Within hybrid DFT (HSE06), In on Cd's site in Cd3BeS4 (I-42m) (site 4d at 0 0.5 0.25) (remark: further charges may be stable) is found to have a (+1/0) donor level above the valence band of 2.67 eV and a (+1/0) donor level below the conduction band of 0.04 eV.
Within DFT (r2SCAN), the (10-1) surface of Y2Co (C2/m) (ending in Y over Y and Co) is found to have a mean of the two principal surface stresses (tension positive) of 0.4 N/m.
The (013) surface of TaRh2 (Pnma) (ending in TaRh2 over TaRh2) was studied in DFT (r2SCAN), where its surface energy γ equals 2.40 J/m2.
Within hybrid DFT (HSE06), aluminum on the magnesium site (Al_Mg) in MgB2C2 (Cmce) (crystallographic site 8d, x/a = 0.15, y/b = 0, z/c = 0) is found to have a (+1/0) donor level below the conduction band of 0.05 eV.